At the RPBE on rescaled rev-vdW-DF2 geometries level, one Ge atom filling a single Si vacancy in the uppermost plane of the Ni/Si-terminated NiSi (111) facet (indices refer to a cell with b < a < c) (remark: the same calculation in rev-vdW-DF2 missed its lab check on pure metals) shows a substitution energy (Ge taken from solid Ge, Si returned to solid Si) of -0.14 eV and a segregation energy (from the like site 4.9 Å deep, negative if this site is favored) of -0.63 eV. According to HSE06-D3(BJ)//r2SCAN+rVV10, the etch step (*O)SiF3 + CHF3(g) → *OCHF2 + SiF4(g) (CHF3 breaking the last Si-O back bond; once the site has reacted with 2 HF) on (101) face of low cristobalite (SiO$_{2}$) bearing 4.9 F atoms per nm² (1.63 nm² supercell) (remark: r2SCAN+rVV10 missed its lab check on barriers) has an activation barrier (from the adsorbed state) of 2.77 eV, a transition-state energy (relative to the separated reactants) of 2.62 eV, a reverse barrier (from the adsorbed products) of 2.78 eV and an overall barrier (largest rise from any state to a later one, desorption included) of 2.77 eV. According to transition-state theory on RPBE//r2SCAN+rVV10, the etch step *Ti + *NH2 + HF(g) → *Ti-F + NH3(g) (HF turning NH2 into NH3; once the site has reacted with 1 HF) on TiN(111), with a full layer of NH in the places of the next N (0.93 nm² cell) (remark: not checked against measurements; the products lie above the transition state) has a log10 of the rate of crossing the barrier in s⁻¹ (from the gas at 1 Torr, per free site, 25 °C) of -0.5, a log10 of the rate of crossing the barrier in s⁻¹ (from the gas at 1 Torr, per free site, 250 °C) of 0.7, a log10 of the rate of crossing the barrier in s⁻¹ (from the gas at 1 Torr, per free site, 600 °C) of 1.4, a log10 of the rate constant of crossing the barrier in s⁻¹ (from the adsorbed state, 25 °C) of 5.6 and a log10 of the rate constant of crossing the barrier in s⁻¹ (from the adsorbed state, 250 °C) of 8.2. According to r2SCAN meta-GGA, an unsupported Ø 0.81 nm nanowire with [111] axial orientation, made of cubic RuAl (space group Pm$\bar{3}$m, cubic) (20 atoms/cell, cell formula Al$_{10}$Ru$_{10}$) (remark: this method missed its lab check on elements' work functions; magnetic here, unlike the bulk, perhaps spuriously) has a work function of 4.40 eV. According to DFT (PBEsol), Li$_{\mathrm{i}}$ migration in cubic CaF$_{2}$ (path: the lowest for long-range travel, charge +1) (remark: not checked against measurements) has a migration barrier of 1.18 eV, a migration volume (positive if pressure raises the barrier) of 10.1 Å³, a slope of the migration barrier with tensile biaxial strain in the (001) plane (minimum over orientations) of -81 meV/%, a slope of the migration barrier with tensile biaxial strain in the (001) plane (maximum over orientations) of -77 meV/%, a slope of the migration barrier with tensile strain under uniaxial stress along [110] (minimum over orientations) of -63 meV/% and a slope of the migration barrier with tensile strain under uniaxial stress along [110] (maximum over orientations) of 24 meV/%. According to CCSD(T)//ωB97X-D3(BJ), the gas-phase dissociative electron attachment e⁻ + tBuSH → CH3C(CH2)(CH3)SH⁻ (as loosely held pieces) + H (parent molecule: tert-butanethiol) (remark: not checked against measurements) has a thermochemical threshold energy at 0 K of 2.01 eV. According to rev-vdW-DF2, an antiparallel bilayer of ZrSe2 in AbC AcB stacking (sites lettered from the bottom, anions in capitals, doped by two symmetric gates, carriers at 300 K, atoms held fixed, steps are vacuum above minus below, each extrapolated to the plane midway between the outermost atoms) (remark: the same calculation in r2SCAN+rVV10 missed its lab check) has an electrostatic potential step with 3×10¹³ electrons per cm² of 25.3 mV. At the scalar-relativistic ωB97M-V level, a pair of neutral S and Cl atoms in vacuum (lowest state found, E(AB) − E(A) − E(B)) (remark: not checked against measurements) shows an interaction energy (1 Å apart) of 74.90 eV, an interaction energy (1.1 Å apart) of 45.84 eV, an interaction energy (1.2 Å apart) of 26.90 eV, an interaction energy (1.3 Å apart) of 14.85 eV, an interaction energy (1.4 Å apart) of 7.304 eV and an interaction energy (1.5 Å apart) of 2.652 eV.